[HSE06+D3(BJ)] LiAsCO (Cmcm): volume = 17.1 Å³/atom